r2SCAN+rVV10 predicts that a single Cu adatom on 3% biaxially tensile-strained Al(111) (remark: this method missed its lab check on metal adatoms) has an atomic adsorption energy with respect to the isolated atom (negative means binding) of -3.222 eV.
RPBE predicts that a single Co adatom on Ru(0001) with Sb in a quarter of its top layer (remark: the same calculation in r2SCAN+rVV10 missed its lab check on metal adatoms; the added element's arrangement is assumed) has an atomic adsorption energy with respect to the isolated atom (negative means binding) of -3.057 eV.
RPBE predicts that a single Cu adatom on Pt(100) (remark: the same calculation in r2SCAN+rVV10 missed its lab check on metal adatoms) has an atomic adsorption energy with respect to the isolated atom (negative means binding) of -3.320 eV.
rev-vdW-DF2 predicts that Co_1 on clean InP(110) (remark: the same calculation in r2SCAN+rVV10 missed its lab check on metal adatoms; a lower site was missed; the adatom is metastable, as it's lower once it enters or rearranges the surface; it lies within the top layers, so is no ordinary adatom) has an atomic adsorption energy with respect to the isolated atom (negative means binding) of -3.102 eV.